{"formula": "RuCu3Al4", "sg": "P4/mmm", "case": "Si substituting for Al, 1 in 16", "xc": "HSE", "substitution energy [eV]": 0.78}
{"formula": "Sn2CuAu", "sg": "P-1", "case": "arsenic substituting for tin (site 3 of 3), substitution level 1/12", "xc": "r²SCAN", "lattice constant a [Å]": 4.258, "lattice constant b [Å]": 5.257, "lattice constant c [Å]": 11.20, "mean distance from the doped site to its 6 nearest neighbours [Å]": 2.706, "change in volume per atom [%]": -0.855}